Calculated properties

Crystal; Space group; Functional; Result
CsTlPuTe3; P21/m; r2SCAN+rVV10; "electrons per atom (filled shells, Cs 5p) 6.0; band centre from the Fermi level (filled shells, Cs 5p) -8.82 eV; electrons per atom (filled shells, Tl 6s) 1.6; band centre from the Fermi level (filled shells, Tl 6s) -5.36 eV; electrons per atom (filled shells, Tl 6p) 1.5; electrons per atom (filled shells, Pu 6d) 2.3"
Mg4Bi; I4/m; DFT (r2SCAN); "electrons per atom (filled shells, Bi 6s) 1.9; band centre from the Fermi level (filled shells, Bi 6s) -11.50 eV; electrons per atom (filled shells, Bi 6p) 4.5; band centre from the Fermi level (filled shells, Bi 6p) -3.39 eV"
Li3NpN3; Pm-3m; DFT (r2SCAN); "electrons per atom (filled shells, Np 6d) 2.1; band centre from the valence band top (filled shells, Np 6d) -3.59 eV; electrons per atom (filled shells, Np 5f) 3.9; band centre from the valence band top (filled shells, Np 5f) -1.40 eV; electrons per atom (filled shells, N 2p) 4.0; band centre from the valence band top (filled shells, N 2p) -2.44 eV"
Ag3CuIn4Te8; P-4; r2SCAN+rVV10; "electrons per atom (filled shells, Ag 4d) 9.9; band centre from the valence band top (filled shells, Ag 4d) -3.98 eV; electrons per atom (filled shells, Cu 3d) 9.8; band centre from the valence band top (filled shells, Cu 3d) -2.00 eV; electrons per atom (filled shells, In 5s) 1.1; band centre from the valence band top (filled shells, In 5s) -6.28 eV"